Calculated properties

Task: estimate the LDA result for a neutral Mg-on-In antisite (site 1 of 2) in MgRh4In3 [I4/mmm] (32-atom cell).
Answer: DOS within ~0.4 eV of EF 0.281 states/eV per atom

Task: estimate the r2SCAN result for a Sn(Pd)[0] center (site 2 of 3) in tetragonal Sr₂Pd₄Sn₃As [P4̄m2] (30-atom supercell).
Answer: DOS within ~0.4 eV of EF 0.435 states/eV per atom